[r²SCAN] ScNiSn (P-62m): L* (CIELAB colour) = 76, CIE a* = -1, b* (CIELAB color) = 1, C*ab = 1
[r2SCAN + spin-orbit coupling] Cs4CdZnPb2 (C2/m): energy separation of the spin-split valence bands = 0.00 meV, VB spin-splitting coefficient α = 0.00 eV Å, conduction-band spin splitting = 0.00 meV, conduction-band spin-splitting coefficient α = 0.00 eV Å
[r²SCAN] Sr₂ZnSn₃ (Pmm2): mean atomic volume = 30.4 Å^3/atom
[r²SCAN] LaNi9Si2 (I41/amd): worst-axis resistivity scaling figure of merit ρ0 × λ = 27.4 ×10⁻¹⁶ Ω m²
[r²SCAN] Dy2Rh3Si5 (Ibam): formation energy = -1.03 eV per atom
[r2SCAN+U] NiCr₃(PO₄)₆ (P1): 2p orbital population per O atom (occupied states) = 4.9, barycentre of the filled part of the O 2p band referenced to the Fermi energy = -3.28 eV
[r²SCAN] Ba₃Ag₄In₄ (C2/m): Ba 5d partial density of states at the Fermi level per eV per Ba atom = 0.60, Ag 4d partial density of states at the Fermi level per eV per Ag atom = 0.056, In 5s partial density of states at the Fermi level per eV per In atom = 0.041, In 5p partial density of states at the Fermi level per eV per In atom = 0.95
[r²SCAN] Ti₄TaIr₅ (P4/mmm): DOS at the Fermi level = 0.75 per eV per atom